When Ni solute at the Σ9 (111)/(-1-15)[1-10] asymmetric tilt GB in fcc Cu (solute swapped for a Cu atom 2.4 Å from the plane of the boundary, one per 1.00 nm² of boundary area) is calculated with r²SCAN (remark: this method missed its lab check), the solute binding energy relative to a substitutional site in bulk Cu, negative if bound is 0.00 eV.